DFT results

PBEsol predicts that tetragonal MgSrSi3 (I4mm) (wavelength: 300, thickness: 10) has a color coordinate b* of -2, a chroma C* of 5, a solar absorptance of a flat surface of 35 %, a daylight transmittance at a film thickness of 10 nm of 19 %, a hyperbolic window width ΔE of 0.74 eV and a polarization contrast in reflectance at 300 nm of 22 points.
r2SCAN predicts that CsCl-type CaTl (Pm-3m) has a heat of formation of -0.5 eV atom⁻¹. When it is measured, the formation enthalpy is -163.2 kJ/mol.
HSE06+D3 gives hexagonal YCl3 (P63/mmc) a computed band gap E_g of 4.5 eV.
r2SCAN predicts that tetragonal Ca2Ge2Bi (P4/mbm) has a heat of formation of -0.7 eV atom⁻¹.
r2SCAN gives trigonal UZnNa4O6 (P3112) a heat of formation of -2.3 eV atom⁻¹.
r2SCAN predicts that η-InCu2 has a magnetic moment of 0.0 μ_B/atom.
r2SCAN+rVV10 gives rhombohedral TiPbO3 (R-3c) a minimum optical phonon frequency at q = 0 of -155 cm-1 and a highest Γ-point phonon frequency including LO–TO splitting of 810 cm-1.
r2SCAN, from the optical spectrum predicts that tetragonal Al2Au2Th (I4/mmm) has an intraband plasma frequency of 5.05 eV.